First-principles data

When an isolated Ru atom on unsupported graphene with a carbon divacancy is calculated with r2SCAN+rVV10 (remark: this method missed its lab check), the Eb at the lowest-energy site, relative to the free atom (positive = bound) is 7.76 eV, the saddle-point energy for permeation relative to the free atom is -6.35 eV, the energy at the most stable site relative to bulk Ru is -1.09 eV, the transition-state energy for passing through the sheet, relative to bulk Ru is 0.32 eV, the most favorable site energy, adatom on the perfect sheet as reference is -6.32 eV and the energy at the through-sheet saddle point with respect to an adatom on the defect-free sheet is -4.92 eV.